Calculated properties

When the reaction [C6H4N3]* + Mo(CO)6 → [C6H4N3]Mo(CO)5* + CO at a full inhibitor layer of benzotriazole (bound by benzotriazole + OH* → C6H4N3* + H2O; 3.6 per nm²) on a-Al₂O₃ with a surface OH coverage of 7.2 per nm² (at a gas pressure of 10 Pa, in a 1.11 nm² simulation cell) is calculated with transition-state theory on rev-vdW-DF2//r2SCAN+rVV10 (remark: not checked against measurements; one patch of a glass that a learned potential made; the slab has a lower form; with estimated vibrations), the common logarithm of the net per-site reaction rate in s⁻¹ at 150 °C, competition from other reactions ignored is -17.7, the common logarithm of the net per-site reaction rate in s⁻¹ at 250 °C, competition from other reactions ignored is -14.4 and the common logarithm of the net per-site reaction rate in s⁻¹ at 350 °C, competition from other reactions ignored is -12.1. We ran DFT-PBEsol on the band of the O-H stretch of hydrogen-bonded OH bonded to two Hf (the higher in wavenumber of 2 such; one mode per cell) on amorphous HfO2 with 6.7 OH per nm² (1.2 nm² cell) (remark: not checked against measurements; one small patch, and a learned potential made the glass) and found that its IR intensity per cell with the field normal to the surface is 10 km/mol. When gaseous Be2B4H16 in the saturated vapor over solid Be(BH4)2 (infinite chains, sp. gr. I41cd, primitive cell containing 8 f.u.) is calculated with r2SCAN+rVV10//rev-vdW-DF2 (remark: the same calculation in rev-vdW-DF2 missed its lab check on differences between like compounds; melting and decomposition are ignored), the molar fraction at a saturation vapour pressure of 1 Torr is 0.00034. We ran optB88-vdW on rev-vdW-DF2 geometries on an ordered monolayer of the phosphonic acid C18H39O3P (R-PO(OH)2 → RPO3* + H2, R = octadecyl) on bare Cu(100) substrate (4.51 molecules/nm², 2 per cell) (remark: not checked against measurements; noisy by about 0.05 eV) and found that its φ (uncoated substrate) is 4.83 eV. We ran harmonic transition-state theory on r2SCAN+rVV10//rev-vdW-DF2 on the transfer of SiH from adsorbed cyclo[CH(SiH)CHCHCHCH] to the Ni-terminated (100) face of δ-Ni₂Si (axis order b < a < c) to leave adsorbed Cp (remark: the same calculation in rev-vdW-DF2 missed its lab check on barriers) and found that its log10(kf/s⁻¹) at 200 °C is 6.7, its log10(kf/s⁻¹) at 300 °C is 7.9, its log10(kf/s⁻¹) at 400 °C is 8.8 and its log10 kb (s⁻¹ per site, unit coverages) at 300 °C is 8.3. When an O atom (bonded to 2 In and 1 Zn; 2.89 Å from the defect) at interstitial H (charge -1; as H on metal; nearest metals In at 1.8 Å, In at 2.8 Å, Zn at 3.1 Å, Ga at 3.1 Å and Zn at 3.3 Å) in amorphous InGaZnO₄ cooled from the melt at 270 K/ps is calculated with HSE06 on r2SCAN geometries (remark: such values missed their lab check; a learned potential made the glass; usually not the lowest form at this charge), the ¹⁷O quadrupole coupling C_Q (eQV_zz/h) is 4.78 MHz. We ran DFT-HSE06 on the (Al_Si + V_N) complex in sinoite (Si₂N₂O) (charge +1, spin 1/2, about C1 symmetry, nucleus: O with 2 Si at 1.59 to 1.66 Å, 1.59 Å from the atom with the most spin) (remark: this charge is never the stable one; not fully relaxed) and found that its integrated p spin density inside the atomic PAW sphere is 0.033 electrons. We ran PBEsol at r2SCAN's lattice on the (Hᵢ + Nᵢ) complex in Ga1 N1 (defect charge +1, C1 point symmetry) and found that its H···A distance (A = nearest acceptor faced by the defect H, here N) is 2.038 Å and its length of the defect's N-H bond is 1.051 Å.